{"compound": "(101) face of low cristobalite (SiO2) bearing 4.9 F atoms per nm²", "system": "etch step (*O)SiF3 + HF(g) + HF(g) → *OH + HF(g) + SiF4(g) (HF breaking the last Si-O back bond, with a second HF as the proton's relay; once the site has reacted with 2 HF), supercell cross-section 1.63 nm²", "method": "r2SCAN+rVV10", "remark": "not checked against measurements; a lower adsorbed state, with the proton already passed, may exist", "pre-reaction coadsorption energy of the two molecules (negative values indicate binding) [eV]": -1.08}
{"compound": "Si(110), with one H on each top Si atom", "system": "etch step (*Si)(*SiH)2SiH + H2O(g) + H2O(g) → (*Si)(*SiH)2Si(OH) + H2(g) + H2O(g) (H2O replacing H, with a second H2O as the proton's relay), 1.25 nm² cell", "method": "RPBE//r2SCAN+rVV10", "remark": "not checked against measurements", "pre-reaction coadsorption energy of the two molecules (negative values indicate binding) [eV]": -0.09, "E(separated products) − E(separated reactants) [eV]": -0.37, "ΔE_rxn from isolated reactants to adsorbed products (before desorption) [eV]": -0.41, "energy required to desorb both gaseous products [eV]": 0.04}